First-principles data

- amorphous form of InGaZnO₄, Zn atom (bonded to 4 O; 3.45 Å from the defect) at an O vacancy (charge +2; the missing O was bonded to 1 In, 1 Ga and 1 Zn; nearest metals Ga at 2.1 Å, Zn at 2.1 Å, In at 2.5 Å, Ga at 3.0 Å and Zn at 3.4 Å): LAK on r2SCAN geometries (remark: such values missed their lab check; a learned potential made the glass) quadrupole coupling C_Q of ⁶⁷Zn -19.5 MHz